Computed values

compound  symmetry  functional  remark  E − E(I-4m2 ordering) [meV/atom]
GeSc2Te4  Cmme, no. 67  TPSS  doubtful: it includes the strain energy of another functional's geometry  8.477